Computed values

Calculations on the point defect Ag_Ir in rhombohedral La2MnIr3 intermetallic (R-3m) (sublattice concentration 1/12) with r2SCAN yield an energy of substitution of 1.26 eV.
Calculations on monoclinic Co3CuAu5In6 intermetallic (Cm) (short dopant–dopant distance) with HSE06 yield a near-Fermi-level density of states (DOS, window half-width ≈ 0.4 eV) of 0.237 states/eV per atom, a spin polarization near EF of -19.39 % and a max. atomic spin moment ms of 2.009 μ_B.